Computed values

DFT-r2SCAN predicts that HfTa4Ir5 [P4/mmm] has a CIE 1976 lightness of 75, an a* coordinate in CIELAB color space of -3, a CIELAB yellow-blue coordinate b* of -6 and a C* value in CIELAB color space of 6.